DFT results

With GGA-PBEsol, we obtain for triclinic CsSnTe₂S (P-1) a Hill-averaged shear modulus G_H of 5.96 GPa, a Hill-averaged Young's modulus of 15.55 GPa and a VRH Poisson's ratio of 0.304. With r²SCAN, we obtain for TiNb4 (C2/m) a volume of 17.8 Å³ per atom. Calculations on Sb substituting for Te (site 5 of 7) in Pb5Sn3SeTe7 (R3m) (14.3% Sb) with HSE06 yield a calculated HOMO-LUMO gap of 0.000 eV. Calculations on a sheet of TlOCl (Pmmn) (2 layers) with rVV10 yield a conduction band minimum below the vacuum level of 6.99 eV. With r2SCAN+SOC, we obtain for tetragonal Ti₂MoSb (P4/mmm) a volume of 17.3 Å³ per atom. Calculations on the neutral point defect Ni_Sc (16-fold site) in monoclinic Sc₃Co₂Ni₇ (C2/m) (36 atoms per supercell) with r²SCAN yield a density of states within about 0.4 eV of the Fermi energy of 0.854 states/eV per atom, a near-E_F spin polarization of -47.05 %, a total spin magnetic moment of the cell of 15.32 Bohr magnetons and a largest on-site spin moment of 1.811 Bohr magnetons. With r2SCANh, we obtain for the point defect Sc_Ba (site 2 of 2) in rhombohedral Ba₃W₂O₉ (R-3m) (on 1 of 6 sublattice sites) (remark: doubtful) a total spin magnetic moment of the cell of 1 Bohr magnetons. With r²SCAN, we obtain for a neutral Ir vacancy (next to 2 Co, 8 Ir and 2 Ni) in Ir6CoNi (C2/m) (32-atom cell) a density of states within about 0.4 eV of the Fermi energy of 1.013 states/eV per atom, a near-E_F spin polarization of -12.73 %, a total spin magnetic moment of the cell of 14.46 Bohr magnetons and a largest on-site spin moment of 2.024 Bohr magnetons. Calculations on the neutral point defect Asᵢ in hexagonal SrRh₆SiAs₃ (P-6m2) (33 atoms per supercell) with GGA-PBEsol yield a density of states within about 0.4 eV of the Fermi energy of 0.446 states/eV per atom. Calculations on tetragonal HfFe₂Al (P4/mmm) with SevenNet-0 (machine-learned potential) yield a bulk modulus B of 141 GPa. With r2SCAN+rVV10, we obtain for the point defect Cu_Ni in rhombohedral IrNi (R-3m) (on 1 of 16 sublattice sites) a ΔE_sub of 0.17 eV. With HSE06, we obtain for trigonal AcScTeO₆(11-20) surface (P312) (d_slab = 8.0 Å) a conduction band minimum below the vacuum level of 3.64 eV. With N12-SX, we obtain for the (100) surface of Au3InSb2 (I4/mmm) (7.9 Å film) (remark: doubtful: it includes the strain energy of another functional's geometry) a surface energy σ of 0.63 J/m². Calculations on Cs2HfBrI5 (I4mm) with r2SCANh yield a calculated maximum gap around the Fermi energy of 3.093 eV and a calculated HOMO-LUMO gap of 3.093 eV. Calculations on the (001) surface of HfPtGe (Pnma) (7.6 Å film) with LDA yield a work function Φ of 3.94 eV. Calculations on Ni8Cu (I4/mmm) with EAM (force field) yield an elastic stiffness c44 of 121.8 GPa, a VRH Poisson's ratio of 0.292, a polycrystalline longitudinal sound velocity of 5.673 km s⁻¹, a transverse wave speed c_T in a polycrystalline solid of 3.076 km s⁻¹ and a θ_D^el of 459.4 K. Calculations on the point defect Cl_S (site 2 of 3) in monoclinic Ta₂PdS₆ (C2/m) (on 1 of 18 sublattice sites) with r2SCAN+D3(BJ) yield an a-axis length of 11.91 angstrom, a cell length b of 3.276 angstrom, a lattice parameter c of 10.00 angstrom, an average bond length at the dopant site (3 nearest neighbors) of 2.529 angstrom and a per-atom volume change ΔV/V_0 of 0.566 %. Calculations on the point defect Pb_Bi in tetragonal Sc₂Zr₂BiAs (I4mm) (on 1 of 5 sublattice sites) with SOGGA (remark: doubtful: it includes the strain energy of another functional's geometry) yield a ΔE_sub of 0.52 eV. Calculations on orthorhombic Rh₂Ni (Pmmn) with r²SCAN yield a net magnetic moment μ of 0.52 μ_B/atom. With HISS, we obtain for monoclinic VAlO₃(100) surface (P2₁/m) (d_slab = 9.8 Å) (remark: not the ground state) a largest on-site spin moment of 1.690 Bohr magnetons. Calculations on the point defect Cu_Au (site 1 of 2) in orthorhombic YAu₃ (Pmmn) (on 1 of 24 sublattice sites) with HSE06 yield a density of states within about 0.4 eV of the Fermi energy of 0.303 states/eV per atom. Calculations on the neutral point defect Mg_Ga in tetragonal MgPd₅Ga₂ (I4/mmm) (32 atoms per supercell) with MGGAC yield a density of states within about 0.4 eV of the Fermi energy of 0.269 states/eV per atom. With vdW-DF2, we obtain for the point defect Cu_Pd (next to 2 Mo and 10 Pd) in orthorhombic MoPd₇ (Fmmm) (on 1 of 28 sublattice sites) (remark: doubtful: it includes the strain energy of another functional's geometry) a ΔE_sub of 0.14 eV. With r²SCAN, we obtain for a neutral F vacancy (2-fold site) in AgNi2GaF8 (Cmmm) (24-atom cell, from the pure elements) a defect formation energy of 4.37 eV.